Calculated properties

formula  case  theory  result
gaseous CuBr  name: copper monobromide  ωB97M-V//ωB97X-D3(BJ)  Cu 4s character of the added electron's orbital in the geometry-optimised anion 72 %; Br 4p character of the added electron's orbital in the geometry-optimised anion 12 %; proportion of the added electron's orbital lying outside the occupied shells of the free atoms at the optimized anion geometry 12 %; RMS radius of the excess-electron orbital in the relaxed anion 2.3 Å
gaseous Cu(thd)  name: (2,2,6,6-tetramethyl-3,5-heptanedionato)copper  ωB97M-V//ωB97X-D3(BJ)  Cu 4s character of the added electron's orbital in the geometry-optimised anion 78 %; proportion of the added electron's orbital lying outside the occupied shells of the free atoms at the optimized anion geometry 14 %; RMS radius of the excess-electron orbital in the relaxed anion 2.3 Å